Simulation summary

Within LAK on r2SCAN geometries, an O atom (bonded to 2 In, 1 Ga and 1 Zn at 1.91 to 2.29 Å) in a-InGaZnO (In:Ga:Zn = 3:1:1) (pristine structure from quench run 7) (remark: such values missed their lab check; a learned potential made the glass) is found to have a NQCC C_Q for ¹⁷O of 3.13 MHz.
An O atom (bonded to 3 In; 3.38 Å from the defect) at an O vacancy (charge +2; the missing O was bonded to 3 In; nearest metals In at 2.4 Å, In at 2.6 Å, In at 2.8 Å, In at 2.8 Å and Ga at 2.9 Å) in amorphous In-Ga-O with In:Ga = 3:1 was studied in DFT (r2SCAN) (remark: such values missed their lab check; a learned potential made the glass), where its NQCC C_Q for ¹⁷O equals 4.65 MHz and its η (EFG) equals 0.31.
Within HSE06 on r2SCAN geometries, an O atom (bonded to 2 In and 2 Ga; 3.54 Å from the defect) at an O vacancy (charge 0; the missing O was bonded to 1 In and 2 Ga; nearest metals Ga at 1.4 Å, In at 1.7 Å, Ga at 2.6 Å, Ga at 3.5 Å and Ga at 3.5 Å) in amorphous In-Ga-O with In:Ga = 1:5 (remark: such values missed their lab check; a learned potential made the glass; includes a lasting rearrangement of the glass) is found to have a NQCC C_Q for ¹⁷O of 3.84 MHz.
Within LAK on r2SCAN geometries, an O atom (bonded to 4 Zn; 3.41 Å from the defect) at interstitial H (charge +1; as a hydroxyl; nearest metals Zn at 2.4 Å, Zn at 2.4 Å, Zn at 2.6 Å, Zn at 2.6 Å and In at 2.7 Å) in amorphous In-Zn-O with In:Zn = 1:5 (remark: such values missed their lab check; a learned potential made the glass; the sign means little, as η is near 1) is found to have a NQCC C_Q for ¹⁷O of 1.56 MHz.
An O atom (bonded to 3 In and 1 Ga at 1.95 to 2.26 Å) in amorphous In-Ga-Zn oxide (In:Ga:Zn = 2:1:1) (defect-free, quenched sample 8) was studied in LAK on r2SCAN geometries (remark: such values missed their lab check; a learned potential made the glass; the sign means little, as η is near 1), where its NQCC C_Q for ¹⁷O equals 1.74 MHz.
Within HSE06 on r2SCAN geometries, an O atom (bonded to 3 Ga; to 2 Ga and 1 Zn without the defect; 3.24 Å from the defect) at an O vacancy (charge +2; the missing O was bonded to 3 Ga; nearest metals Ga at 2.1 Å, Ga at 2.6 Å, Ga at 2.7 Å, Ga at 2.9 Å and Ga at 3.8 Å) in amorphous Ga-Zn-O with Ga:Zn = 5:1 (remark: such values missed their lab check; a learned potential made the glass; includes a lasting rearrangement of the glass) is found to have a NQCC C_Q for ¹⁷O of 6.29 MHz.
An O atom (bonded to 1 Ga and 3 Zn; 2.97 Å from the defect) at an O vacancy (charge 0; the missing O was bonded to 1 Ga and 2 Zn; nearest metals Zn at 1.3 Å, Ga at 1.6 Å, Zn at 1.7 Å, Zn at 3.4 Å and Ga at 3.5 Å) in amorphous Ga-Zn-O with Ga:Zn = 1:2 was studied in DFT (r2SCAN) (remark: such values missed their lab check; a learned potential made the glass), where its NQCC C_Q for ¹⁷O equals -2.02 MHz and its η (EFG) equals 0.48.
Within LAK on r2SCAN geometries, an O atom (bonded to 2 In, 1 Ga and 1 Zn; to 2 In and 1 Zn without the defect; 3.63 Å from the defect) at interstitial H (charge +1; as a hydroxyl; nearest metals Ga at 2.5 Å, Zn at 2.6 Å, Zn at 2.8 Å, In at 2.9 Å and In at 2.9 Å) in a-InGaZnO (In:Ga:Zn = 2:3:1) (remark: such values missed their lab check; a learned potential made the glass; the sign means little, as η is near 1) is found to have a NQCC C_Q for ¹⁷O of -1.26 MHz.